cubic ordered Ba0.25Sr0.75F2 (Pm-3m, no. 221)
functional: r²SCAN shifted to the HSE06 gap
refractive index at long wavelengths: 1.47
electronic permittivity: 2.17
refractive index at 589 nm: 1.48
Abbe number: 100
onset of direct absorption at 1 per μm: 8.95 eV
theoretical onset above band gap: 0.32 eV

hexagonal Ru3CaB2 (P6/mmm, no. 191)
functional: r²SCAN
formation energy: -0.3 eV/atom